First-principles data

According to r2SCAN, LaPdGa (space group Pnma) has an interband imaginary permittivity ε″ at 0.5 eV of 67, an interband imaginary permittivity ε″ at 0.75 eV of 69, an interband imaginary permittivity ε″ at 1 eV of 48, an interband imaginary permittivity ε″ at 1.25 eV of 36, an interband imaginary permittivity ε″ at 1.5 eV of 22 and an interband imaginary permittivity ε″ at 2 eV of 16.
According to r2SCAN, Chevrel phase TmMo$_{6}$Se$_{8}$ has an interband imaginary permittivity ε″ at 0.5 eV of 8.7, an interband imaginary permittivity ε″ at 0.75 eV of 4.0, an interband imaginary permittivity ε″ at 1 eV of 2.3, an interband imaginary permittivity ε″ at 1.25 eV of 2.4, an interband imaginary permittivity ε″ at 1.5 eV of 5.8 and an interband imaginary permittivity ε″ at 2 eV of 12.
At the r2SCAN level, TaPd$_{7}$ (space group I4/mmm) shows an interband imaginary permittivity ε″ at 3 eV of 18 and an interband imaginary permittivity ε″ at 5 eV of 6.0.
According to r2SCAN, BaAg$_{2}$Au (space group R$\bar{3}$m) has an interband imaginary permittivity ε″ at 0.5 eV of 51, an interband imaginary permittivity ε″ at 0.75 eV of 39, an interband imaginary permittivity ε″ at 1 eV of 30, an interband imaginary permittivity ε″ at 1.25 eV of 16, an interband imaginary permittivity ε″ at 1.5 eV of 10 and an interband imaginary permittivity ε″ at 2 eV of 6.9.